Compound & System & Method & Bader charge on the reacting Ti atom in the transition state [e] & Bader charge on the reacting W atom in the transition state [e] & Bader charge on the reacting F atom in the transition state [e] \\
\hline
bare TiN(100) slab & reaction WF6 → WF5* + F* at a full inhibitor layer of bis(dimethylamino)dimethylsilane (bound by SiMe2(NMe2)2 → SiC4H12N* + C2H6N*; 1.1 per nm²), cell footprint 1.78 nm² & r²SCAN+rVV10 & 1.86 & 2.40 & -0.75 \\